At the rev-vdW-DF2 level, the band of the skeletal bend at CH bonded to two C and Hf (the lower in wavenumber of 2 such; 4 modes per cell) at the reacting site after the step O-Hf(C5H5)2Cl* + H2O → O-Hf(C5H5)2(OH)* + HCl (earlier: HfCp2Cl2 binds at O-H and loses Cl as HCl) on α-cristobalite SiO2(101) with a single-silanol density of 4.9 nm⁻² (cell area 1.6 nm²) (remark: such values missed their lab check in r2SCAN+rVV10; the product may have lower forms) shows a harmonic vibrational frequency (intensity-weighted average) of 612 cm^-1.